DFT results

CoFe3NiPt (space group No. 99) (+1% biaxial strain parallel to (001), zero out-of-plane strain) was studied in GGA-PBEsol, where its electronic DOS in a window of about ±0.2 eV centered on the Fermi energy equals 0.967 states/eV per atom, its DOS spin polarization near E_F equals -64.74 %, its largest on-site spin moment equals 2.800 Bohr magnetons, its total energy per atom referenced to zero strain equals 2.838 meV atom⁻¹ and its direction-averaged in-plane stress σ_ip (positive for tension) equals 4.178 GPa. When CSi (cubic, F-43m) is measured, the smallest direct gap is 6.0 eV (300 K). wurtzite CSi was studied in PBE+D3(BJ), where its computed direct band gap equals 4.032 eV. In2Pd (space group No. 160) was studied in GGA-PBEsol (remark: doubtful: it includes the strain energy of another functional's geometry), where its formation energy from the elements equals -0.2 eV/atom. Within LDA, Fe2Mn9Pt (space group No. 123) (-1.5% strain applied along the [100] axis) is found to have a cell volume per atom of 10 Å3/atom. Within GGA-PBE, FeHSe2 (space group No. 2) is found to have a cell volume per atom of 17 Å3/atom. HfO6SnZn2 (space group No. 146) was studied in HSE06@PBE, where its computed direct band gap equals 4.307 eV. GeNiTb (space group No. 62) was studied in GGA-PBE, where its cell volume per atom equals 18 Å3/atom. When OTi (phase not stated) is measured, the formation enthalpy is -2.6882 eV/atom (298 K). Within MACE-MPA-0 (machine-learned potential), epsilon-OTi is found to have a formation energy from the elements of -2.5 eV/atom. W2CrOsO12 (space group Imm2) was studied in BLYP, where its formation energy from the elements equals -1.8 eV/atom. Ag6CrGeS8 (space group No. 6) (biaxially strained by -1% in the (010) plane) was studied in HSE, where its computed direct band gap equals 1.090 eV. Within PBE+rVV10L, Sn2SSe (space group Pmm2) (+2% biaxial strain in the (001) plane) is found to have a cell volume per atom of 27 Å3/atom. Within MEAM (force field), Co2Mn (space group No. 164) (+2% strain applied along the [1-100] axis) is found to have a cell volume per atom of 11 Å3/atom. MoSe4V (space group No. 187) (biaxially strained by -2.25% in the (0001) plane) was studied in rev-vdW-DF2, where its out-of-plane strain normal to (0001) equals 1.020 %. Within rSCAN, FeNiPt2 (space group No. 123) (remark: doubtful: it includes the strain energy of another functional's geometry) is found to have a formation energy from the elements of -0.3 eV/atom. When CTi (P63/mmc) is measured, a = 3.06 Å (hexagonal martensite, deformation-induced martensite). When CTi (fcc, Fm-3m) is measured, the density is 4.93 g/cm³. Within GGA-PBEsol, CTi (space group No. 194) is found to have a unit-cell edge length a of 3.583 Å, a unit cell dimension c of 4.249 Å, a calculated density of 4.210 g cm⁻³ and an average nearest-neighbor distance of 2.068 Å. h-BN (+0.8% strain applied along the [11-20] axis) was studied in rev-vdW-DF2, where its effective mass of electrons equals 0.52 m_0.